TiNb4Mo3 (P4/mmm)
functional: r²SCAN
resistivity times mean free path: 6.9 10⁻¹⁶ Ω m²
resistivity times mean free path, along the best axis: 5.7 10⁻¹⁶ Ω m²
resistivity times mean free path, along the worst axis: 11.2 10⁻¹⁶ Ω m²
spin polarisation of the current, negative for the minority spin: 0.00 %

wurtz-stannite Li2CdSnS4
functional: HSE06+D3
net moment: 0.00 μB per atom

stannite CuZn2InS4 (I-42m)
functional: strained cells' stresses (r2SCAN+rVV10)
longitudinal modulus, as AMSET was given it: 120 GPa

P2-type sodium cobalt oxide
functional: r2SCAN+U
net moment: 0.00 μB per atom

Zn2Sn2Sb3As (C2)
functional: r2SCAN+rVV10
shear modulus: 29 GPa
Young's modulus: 73 GPa

LuPtF7 (P2_1/c)
functional: G0W0 with the Bethe-Salpeter equation (from r2SCAN)
theoretical optical gap by G0W0 and the Bethe-Salpeter equation: 2.89 eV
energy of the lowest direct exciton by G0W0 and the Bethe-Salpeter equation: 2.89 eV
theoretical binding energy of the exciton that the optical gap counts: 3.41 eV

Heusler Co2VAl, j: 0.2, double counting: fixed, bands: r2scan, kelvin: 600
functional: r2SCAN+DMFT at 600 K with J = 0.2 eV and a fixed double counting
remark: with mostly assumed scattering
paramagnet's electronic thermal conductivity at 600 K by DMFT: 16.5 W/(m K)

YZnPO (R-3m)
functional: r2SCAN+rVV10
shear modulus: 63 GPa
Young's modulus: 159 GPa